According to PBEsol, ordered Zr$_3$Mo$_{1.5}$W$_{0.5}$ (space group Amm2, orthorhombic) (remark: doubtful: it relaxed to a cell whose proportions differ from the given one's by over 8%) has a formation energy of 0.07 eV/atom.
According to PET-OMAD-S (machine-learned potential), IrCu3Al6 (space group P3m1) has a shear modulus (Hill average) of 64.63 GPa, a Young's modulus (Hill average) of 163.7 GPa, an elastic constant C11 of 199.9 GPa, an elastic constant C12 of 83.93 GPa, an elastic constant C13 of 54.38 GPa and an elastic constant C33 of 266.9 GPa.